DFT results

When rhombohedral disilicon hexabromide [R-3] is calculated with r2SCAN+D3(BJ), the computed minimum direct energy gap is 4.699 eV. When orthorhombic ZnSiN2 [Pna21] (+5.4% shear strain between [100] and [010]) is calculated with HSE06, the computed minimum direct energy gap is 5.040 eV, the median optical transition energy is 10.61 eV, the energy difference ΔE with respect to the unstrained lattice is 12.86 meV per atom and the shear component of the stress tensor is 7.395 GPa. When trigonal MgCd₅Se₄Te₂ [P3m1] is calculated with HSE06, the computed minimum direct energy gap is 1.123 eV. When orthorhombic BT2 [Pnma] is calculated with GW (G₀W₀@r2SCAN), the computed minimum direct energy gap is 5.046 eV. When orthorhombic strontium bismuth sulfide SrBi₂S₄ [Cmcm] is calculated with TPSS, the computed minimum direct energy gap is 1.105 eV. We ran CAM-B3LYP on rhombohedral HgKN₃O₆ [R3] and found that its computed minimum direct energy gap is 7.184 eV. When rhombohedral ordered Al₀.₅Ga₀.₅N [R-3m] is calculated with GW (G₀W₀@HSE06), the computed minimum direct energy gap is 4.694 eV. When rhombohedral GeZrO₃ [R3m] is calculated with r2SCAN0, the computed minimum direct energy gap is 5.682 eV. When β-acetonitrile (methyl cyanide) [Cmc2₁] is calculated with r2SCAN+D4, the computed minimum direct energy gap is 7.121 eV. We ran HSE06+D3(BJ) on C7H11NO5 [P-1] (+1% uniaxial strain along [010]) and found that its computed minimum direct energy gap is 3.976 eV and its uniaxial stress (+ tensile, − compressive) is 0.116 GPa. When rhombohedral carbon oxysulfide [R3m] (P = 4.5 GPa) is calculated with DD-r2SCANH, the computed minimum direct energy gap is 7.230 eV. We ran HSE12s on wurtzite indium(III) antimonide (ε_[0001] = -2.4%, uniaxial) and found that its computed minimum direct energy gap is 0.507 eV, its energy difference ΔE with respect to the unstrained lattice is 5.363 meV per atom and its uniaxial stress (+ tensile, − compressive) is -2.138 GPa. Experimentally, unstrained InSb (zincblende, F-43m) has a band gap of 0.18 eV (298 K).